DFT results

tetragonal TaRu
functional: MS2
density of electronic states g(E) within roughly 0.2 eV on either side of the Fermi level: 0.993 states/eV per atom
average Fermi velocity: 4.910 10⁵ m/s

cubic InCuNiSn (space group No. 216)
functional: PET-OMat-S (machine-learned potential)
remark: without LO-TO splitting
highest-frequency Γ mode without LO–TO splitting: 147 cm^-1

trigonal Ga2AlAs3 (space group No. 156)
functional: PET-OMAD-S (machine-learned potential)
ΔHf: -0.35 eV atom⁻¹

tetragonal Ni9Al2Ge (space group No. 123)
functional: LDA
magnetic moment per atom: 0.10 μB/atom